Computed values

At the optB86b-vdW level, tetragonal Mg2HfZn3 (space group No. 123) (remark: doubtful: it includes the strain energy of another functional's geometry) shows an E_form of -0.14 eV/atom. According to DFT-PBEsol, BaMgO2 (space group Cmcm) has an E_form of -2.61 eV/atom. At the r2SCAN+D3(BJ)-ATM level, tetragonal Cs2TiBr4Cl2 (space group No. 139) shows an E_form of -2.03 eV/atom. At the DFT (r2SCAN) level, monoclinic Rb3Ag2AuCl6 (space group No. 12) shows an E_form of -1.32 eV/atom. According to hybrid DFT (HSE06), Ca2Fe2Ge2C (space group C2/m) has an E_form of 0.06 eV/atom. According to DFT (LDA), YTlSTe (space group R3m) has an E_form of -1.31 eV/atom. At the PET-OMat-S (machine-learned potential) level, cubic Ca4Co (space group No. 221) shows an E_form of 0.14 eV/atom. At the DFT (r2SCAN) level, Mg4Ga4P3N (space group I4mm) shows an E_form of -0.38 eV/atom.